DFT results

With RPBE ΔSCF on r2SCAN+rVV10 geometries, we obtain for a surface Mo atom (bonded to H and 10 Mo; level with the adsorbate-free surface's top heavy atom; one of 6 alike) beside reacted GeH4 (split into GeH (on Mo) and 3 × H (on Mo)) on bare Mo(110) surface (adsorbed at an areal density of 0.89/nm²) (remark: its lab check passed, but had no case like this; other products may be lower) a Mo 3d5/2 core-level binding energy relative to EF (calibrated against one experimental peak) of 227.71 eV and a Mo 3d5/2 chemical shift referenced to the substrate's own Mo 3d5/2 line of -0.19 eV.